1. BiLi5S4 (Immm): DFT-r2SCAN calculated smallest direct gap 2.36 eV, calculated band gap with SOC 1.55 eV
2. Zr3SBr7 (P3m1): r2SCAN+rVV10 atomic volume 28 A^3/atom
3. SnNb2Ti (P4/mmm), 119Sn Mössbauer spectrum: DFT-r2SCAN δ_IS (Sn, rel. to CaSnO3 or SnO2) 1.44 mm/s, ΔE_Q(Sn) 0.03 mm/s, electric field gradient V_zz at Sn -0.35 ×10²¹ V/m², EFG asymmetry (Sn) 0.00
4. Bi2CaBa2 (P-3m1): r2SCAN+rVV10 bulk modulus divided by modulus of rigidity 3.08, longitudinal wave velocity 2.62 km/s, transverse sound velocity 1.25 km/s, average sound velocity 1.41 km/s, T_Debye 120 K, minimum lattice thermal conductivity 0.23 W m-1 K-1
5. Rh4MnSc3 (P4/mmm): DFT-r2SCAN orbital-resolved DOS at E_F for Sc 3d (eV⁻¹ per Sc atom) 0.19, orbital-resolved DOS at E_F for Mn 3d (eV⁻¹ per Mn atom) 0.16, orbital-resolved DOS at E_F for Rh 4d (eV⁻¹ per Rh atom) 0.13
6. Cs3Pu2ZrTe6 (C2/m): r2SCAN+rVV10 VB1–VB2 splitting in the spin channel of the VBM 0.30 eV
7. Bi2FeHo6 (P-62m): r2SCAN+rVV10 Fe local moment (4f moments not included) 2.57 μB
8. RhRuPuLi (F-43m): DFT-r2SCAN calculated E_g 0.0 eV